At the DFT (r2SCAN) level, a (110)-oriented surface of L21 VNi2Ga (8.1 Å thick layer) shows a work function of 4.66 eV. According to r2SCAN+SOC, a (001)-oriented surface of Pd5Se2 (No. 15) (10.9 Å thick layer) has an electronic density of states near the Fermi level (within about 0.2 eV) of 0.429 states/eV per atom.